Computed values

compound; case; theory; remark; result
formation of HCOO* and H* from HCOOH* on the Ir(111) slab with EtCp preadsorbed at a surface density of 1.2 nm⁻²; 1.61 nm² cell; harmonic transition-state theory on r2SCAN+rVV10//rev-vdW-DF2; the same calculation in rev-vdW-DF2 missed its lab check on clean surfaces' barriers; "log10 of the forward rate constant in s⁻¹ (200 °C) 12.1; log10 of the forward rate constant in s⁻¹ (300 °C) 12.2; log10 of the forward rate constant in s⁻¹ (400 °C) 12.3; log10 of the backward rate constant in s⁻¹ (300 °C, per site at unit coverages) 5.2"
Hf(NH3)Br3* dissociation into HfBr3* and NH3* on the Hf/N-terminated HfN(100) surface; -; harmonic transition-state theory on r2SCAN+rVV10//rev-vdW-DF2; the same calculation in rev-vdW-DF2 missed its lab check on barriers; "log10 of the forward rate constant in s⁻¹ (200 °C) 5.6; log10 of the forward rate constant in s⁻¹ (300 °C) 6.9; log10 of the forward rate constant in s⁻¹ (400 °C) 7.8"
reaction Ru(dmbd)(CO)3* → Ru(CO)3* + dmbd* on Ru(10-15) precovered with 11.8 H per nm²; 1.69 nm² cell, dmbd: 2,3-dimethylbutadiene; harmonic transition-state theory on r2SCAN+rVV10//rev-vdW-DF2; "the same calculation in rev-vdW-DF2 missed its lab check on clean surfaces' barriers; an adsorbed state may be short-lived; it may split as it lands; DFT didn't follow the whole path; may be too fast, as any rise to the separated fragments isn't counted"; "log10 of the forward rate constant in s⁻¹ (200 °C) 4.2; log10 of the forward rate constant in s⁻¹ (300 °C) 5.5; log10 of the forward rate constant in s⁻¹ (400 °C) 6.4"
reaction RuCp2* → Ru(Cp)* + (Cp)* on Al-terminated RuAl(100) precovered with 3.1 CH3CH(CH2)CH3 per nm²; 1.61 nm² cell; harmonic transition-state theory on r2SCAN+rVV10//rev-vdW-DF2; "the same calculation in rev-vdW-DF2 missed its lab check on clean surfaces' barriers; DFT didn't follow the whole path; may be too fast, as any rise to the separated fragments isn't counted"; "log10 of the forward rate constant in s⁻¹ (200 °C) -16.6; log10 of the forward rate constant in s⁻¹ (300 °C) -11.5; log10 of the forward rate constant in s⁻¹ (400 °C) -7.8; log10 of the reaction probability per collision from the gas (300 °C, if the layer doesn't block it) -22.5"
decomposition of Ni(PF3)4* to Ni(PF3)3* + PF3* on PF3-covered Al/Ni-terminated NiAl(110) at 1.8 PF3/nm²; 1.64 nm² cell; harmonic transition-state theory on RPBE//rev-vdW-DF2; "may be too fast, as any rise to the separated fragments isn't counted; the reactant is unbound in this method, so this means little"; "log10 of the forward rate constant in s⁻¹ (200 °C) 1.4; log10 of the forward rate constant in s⁻¹ (300 °C) 3.6; log10 of the forward rate constant in s⁻¹ (400 °C) 5.2"
reaction MoCp2Cl2* + H* → MoCpCl2* + CpH* on Mo(110); -; harmonic transition-state theory on RPBE//rev-vdW-DF2; "the barrier may be far too high, as the path may not begin at the reactant's lowest pose; only an estimate, as no saddle converged; further bonds break past the saddle"; "log10 of the forward rate constant in s⁻¹ (200 °C, per site at unit coverages) 2.8; log10 of the forward rate constant in s⁻¹ (300 °C, per site at unit coverages) 4.6; log10 of the forward rate constant in s⁻¹ (400 °C, per site at unit coverages) 5.8; log10 of the backward rate constant in s⁻¹ (300 °C, per site at unit coverages) -12.7"
the reaction Al(CH3)2Cl* + CuI* → Al(CH3)2ClI* + Cu* on Al/Cu-terminated η2-CuAl(001) (axes b < c < a); -; harmonic transition-state theory on rev-vdW-DF2; "this method missed its lab check on barriers; no saddle was found on the path; further bonds break past the saddle"; "log10 of the forward rate constant in s⁻¹ (200 °C, per site at unit coverages) 3.7; log10 of the forward rate constant in s⁻¹ (300 °C, per site at unit coverages) 5.6; log10 of the forward rate constant in s⁻¹ (400 °C, per site at unit coverages) 7.0; log10 of the backward rate constant in s⁻¹ (300 °C, per site at unit coverages) 11.0"
reaction Rh(EtCp)(chd)* → Rh(EtCp)* + chd* on Rh(111) precovered with 10.2 H per nm²; 1.57 nm² cell, chd: 1,3-cyclohexadiene; harmonic transition-state theory on optB88-vdW//rev-vdW-DF2; "the same calculation in rev-vdW-DF2 missed its lab check on clean surfaces' barriers; DFT didn't follow the whole path; may be too fast, as any rise to the separated fragments isn't counted"; "log10 of the forward rate constant in s⁻¹ (200 °C) -12.4; log10 of the forward rate constant in s⁻¹ (300 °C) -8.5; log10 of the forward rate constant in s⁻¹ (400 °C) -5.6; log10 of the reaction probability per collision from the gas (300 °C, if the layer doesn't block it) -14.0"
the reaction SiH3N(CH3)2* → SiH2N(CH3)2* + H* on Si-terminated IrSi(011) (axes b < a < c) precovered with 3.8 N(CH3)2 per nm²; 1.57 nm² cell; harmonic transition-state theory on RPBE//rev-vdW-DF2; "the layer rearranges into a higher form than its reference, and a lower one may exist; it may split as it lands; may be too fast, as any rise to the separated fragments isn't counted; the reactant is unbound in this method, so this means little"; "log10 of the forward rate constant in s⁻¹ (200 °C) 9.6; log10 of the forward rate constant in s⁻¹ (300 °C) 10.1; log10 of the forward rate constant in s⁻¹ (400 °C) 10.5"
SiI3OCH(CH3)2(ads) → CH3CH(CH3)O(ads) + SiI3(ads) on C54-TiSi2(131), Si/Ti-terminated, Miller indices referred to axes a < b < c; -; harmonic transition-state theory on optB88-vdW//rev-vdW-DF2; "the same calculation in rev-vdW-DF2 missed its lab check on barriers; an adsorbate has partly split; it probably has a faster way to split"; "log10 of the forward rate constant in s⁻¹ (200 °C) 8.1; log10 of the forward rate constant in s⁻¹ (300 °C) 9.0; log10 of the forward rate constant in s⁻¹ (400 °C) 9.7"
dissociation of MoF5* into MoF4* and F* on the Si-terminated (112) surface of tetragonal MoSi2 precovered with 16.9 Si/nm²; 1.24 nm² cell; harmonic transition-state theory on r2SCAN+rVV10//rev-vdW-DF2; "the same calculation in rev-vdW-DF2 missed its lab check on clean surfaces' barriers; the surface itself rearranges; the layer rearranges into a lower form than its reference; an adsorbed state may be short-lived; a ligand has nearly left the adsorbed molecule; the layer has a lower arrangement that the search missed; counts from the reactant's rearranged layer; no saddle, as the path falls straight to the products; may be too fast, as any rise to the separated fragments isn't counted"; "log10 of the forward rate constant in s⁻¹ (200 °C) 12.8; log10 of the forward rate constant in s⁻¹ (300 °C) 12.7; log10 of the forward rate constant in s⁻¹ (400 °C) 12.6"
the reaction AlCl2* + CuCl* → AlCl3* + Cu* on Al/Cu-terminated θ-CuAl2(101); -; harmonic transition-state theory on optB88-vdW//rev-vdW-DF2; "the same calculation in rev-vdW-DF2 missed its lab check on barriers; only an estimate, as no saddle converged"; "log10 of the forward rate constant in s⁻¹ (200 °C, per site at unit coverages) 8.0; log10 of the forward rate constant in s⁻¹ (300 °C, per site at unit coverages) 8.8; log10 of the forward rate constant in s⁻¹ (400 °C, per site at unit coverages) 9.4; log10 of the backward rate constant in s⁻¹ (300 °C, per site at unit coverages) 7.0"
the reaction SiI2N(CH3)2* → N(CH3)2* + SiI2* on Si-terminated HfSi(210) (axes b < c < a); -; harmonic transition-state theory on r2SCAN+rVV10//rev-vdW-DF2; "the same calculation in rev-vdW-DF2 missed its lab check on barriers; only an estimate, as no saddle converged"; "log10 of the forward rate constant in s⁻¹ (200 °C) 8.3; log10 of the forward rate constant in s⁻¹ (300 °C) 9.0; log10 of the forward rate constant in s⁻¹ (400 °C) 9.5; log10 of the backward rate constant in s⁻¹ (300 °C, per site at unit coverages) 10.4"
Si loss from SiCH3* to give CH3* and Si* on Si/Ti-terminated Ti5Si3(0001); -; harmonic transition-state theory on r2SCAN+rVV10//rev-vdW-DF2; "the same calculation in rev-vdW-DF2 missed its lab check on barriers; run without spin, with rev-vdW-DF2's change with spin added; the program warned about an electronic state; the barrier may be too low, as DFT didn't follow the whole path"; "log10 of the forward rate constant in s⁻¹ (200 °C) 1.5; log10 of the forward rate constant in s⁻¹ (300 °C) 3.6; log10 of the forward rate constant in s⁻¹ (400 °C) 5.1; log10 of the backward rate constant in s⁻¹ (300 °C, per site at unit coverages) -1.3"
reaction Pt(CH3)3(Cp)* → Pt(cyclo[CCHCHCHCH])(CH3)3* + H* on Si-terminated PtSi(011) (axes b < a < c) precovered with 15.8 Si per nm²; 1.58 nm² cell; harmonic transition-state theory on r2SCAN+rVV10//rev-vdW-DF2; "the same calculation in rev-vdW-DF2 missed its lab check on clean surfaces' barriers; the search may have missed a lower arrangement of the layer; the barrier may be far too high, as the top wasn't joined to the reactant; no saddle, as the path falls straight to the products; may be too fast, as any rise to the separated fragments isn't counted"; "log10 of the forward rate constant in s⁻¹ (200 °C) 6.1; log10 of the forward rate constant in s⁻¹ (300 °C) 7.3; log10 of the forward rate constant in s⁻¹ (400 °C) 8.1; log10 of the reaction probability per collision from the gas (300 °C) -5.2"
decomposition of chemisorbed or physisorbed CH3CH2CH2CH to surface-bound CH3CH2CH2C and H on Co/Si-terminated CoSi2(110); -; harmonic transition-state theory on RPBE//rev-vdW-DF2; -; "log10 of the forward rate constant in s⁻¹ (200 °C) 0.3; log10 of the forward rate constant in s⁻¹ (300 °C) 2.6; log10 of the forward rate constant in s⁻¹ (400 °C) 4.2; log10 of the backward rate constant in s⁻¹ (300 °C, per site at unit coverages) 4.0"